MoS4Ta [Cm, No. 8] / PBE+D3(BJ) / D(E) averaged from about 0.2 eV below to about 0.2 eV above EF 0.447 states/eV per atom
CuNiSi (1 1 0) surface [F-43m, No. 216], thickness t = 9.5 Å / DFT (PBE) / D(E) averaged from about 0.2 eV below to about 0.2 eV above EF 0.473 states/eV per atom